First-principles data

formula, space group, case, theory, remark, classical capture barrier from the configuration-coordinate curves (hole capture at charge -1) [eV], Marcus capture barrier (hole capture at charge -1) [eV]
monoclinic hafnium oxide, P21/c, "Ti incorporated on the Hf sublattice neighboring an interstitial N atom (Ti(Hf)–N(i)), net spin moment: 1 μB for charge 0, 0 μB for charge -1", HISS, "one charge is never the lowest (negative U); the host also self-traps holes; such barriers missed their lab check, and real ones can be far lower", 0.47, 0.35